Calculated properties

## YAu (Cmcm)
GGA-PBEsol results
min. optical phonon freq. at Γ (imag. as negative): 70.82 cm^-1